At the GGA-PBEsol level, NaPbLaBr6 (P3) shows a mean atomic volume of 28.0 Å³/atom.
According to DFT-LDA, Au3BiSe4 (C2/m) has a density of states N(E) averaged over approximately E_F ± 0.2 eV of 0.276 states/eV per atom.
At the r2SCAN+rVV10 level, MgWS4 (P2/c) (remark: doubtful: it includes the strain energy of another functional's geometry) shows an E_form of -0.81 eV atom⁻¹.
According to r²SCAN, ordered Nb0.3Ta0.7 (C2/m) (on the lattice of Nb3Mo7) has a density of states N(E) averaged over approximately E_F ± 0.2 eV of 1.147 states/eV per atom.
At the MACE-MPA-0 (machine-learned potential) level, ordered In0.5Ga0.375Al0.125As (P-4m2) (-1.5% uniaxial strain along [110]) shows an E(ε) − E(0) of 0.670 meV atom⁻¹ and a σ (uniaxial, tension positive) of -0.519 GPa.
According to GGA-PBEsol, KHgTlCl6 (P312) has a static dielectric constant of 9.4.
At the r²SCAN level, LaCrO4 (I41/a) (on the lattice of LaMoO4) shows a mean nearest-neighbor separation of 1.865 Å and an average nearest-neighbor distance at the 4-coordinate Cr site of 1.731 Å.
According to GGA-PBEsol, CrAu3 (Pm-3m) (-2% biaxial strain in the (001) plane) has a magnetic moment per atom of 1.12 Bohr magnetons per atom.